When Ge on Pb's site in PbZrO3 [Pbam] (on the 4g site with 4 O neighbours at a mean 2.50 Å) is calculated with DFT-r2SCAN, the nearest-neighbor Ge-O distance (charge state +2) is 1.80 Å, the germanium displacement from the lattice site in the +2 charge state is 0.68 Å, the nearest-neighbor Ge-O distance (charge state 0) is 1.97 Å, the germanium displacement from the lattice site in the 0 charge state is 0.48 Å, the nearest-neighbor Ge-O distance (charge state -2) is 2.03 Å and the germanium displacement from the lattice site in the -2 charge state is 0.37 Å.